Q: What does DFT-r2SCAN give for the Tm₃Al₂ (1 0 1) surface (P4₂/mnm) (top layer Tm, then Al)?
A: The half the trace of the surface stress tensor (tensile positive) is 0.9 N/m.

Q: What does DFT-r2SCAN give for the Cr₃CAs (1 0 0) surface (Cmcm) (top layer Cr₃CAs, then Cr₃CAs)?
A: The half the trace of the surface stress tensor (tensile positive) is 0.3 N/m.

Q: What does r2SCAN+rVV10 give for the C₇H₉BrCuN (1 1 0) surface (C2/c) (top layer a half-occupied layer of H, then H (out of CH), CH (out of C₂H), H, H, a half-occupied layer of C, C, C (out of C₂H), C (out of CH), 3 H, C, a half-occupied layer of H and C)?
A: The half the trace of the surface stress tensor (tensile positive) is 0.1 N/m.

Task: estimate the DFT-r2SCAN result for the TmCoSn (1 0 0) surface (Pnma) (top layer Tm, then Co).
Answer: half the trace of the surface stress tensor (tensile positive) 1.0 N/m

Task: estimate the DFT-r2SCAN result for the Co₂GaAl (1 1 0) surface (Fm-3m) (top layer Co₂GaAl, then Co₂GaAl).
Answer: half the trace of the surface stress tensor (tensile positive) 2.4 N/m

Task: estimate the DFT-r2SCAN result for the (10-10) surface of RhCu2 (P-3m1) (ending in Cu over Rh).
Answer: half the trace of the surface stress tensor (tensile positive) 1.0 N/m

Q: What does DFT-r2SCAN give for the (11-3) surface of La2MgIrO6 (P21/c) (ending in O over 3 O)?
A: The half the trace of the surface stress tensor (tensile positive) is 1.3 N/m.

Q: What does DFT-r2SCAN give for the (101) surface of U3Si2C2 (I4/mmm) (ending in half a plane of U over U and C)?
A: The half the trace of the surface stress tensor (tensile positive) is -1.4 N/m.

Q: What does DFT-r2SCAN give for the (01-11) surface of alpha-Ta2C (P-3m1) (ending in Ta over C)?
A: The half the trace of the surface stress tensor (tensile positive) is 3.3 N/m.

Q: What does DFT-r2SCAN give for the (001) surface of Ag3SeF2 (Immm) (ending in half a plane of AgSe over AgF)?
A: The half the trace of the surface stress tensor (tensile positive) is 1.0 N/m.

Task: estimate the DFT-r2SCAN result for the CrB-type nickel monoboride (1 1 0) surface (top layer Ni, then B).
Answer: half the trace of the surface stress tensor (tensile positive) 1.7 N/m

Q: What does DFT-r2SCAN give for the LaZn₂InAl (0 0 1) surface (I-4m2) (top layer a half-occupied layer of La, then Zn)?
A: The half the trace of the surface stress tensor (tensile positive) is 0.4 N/m.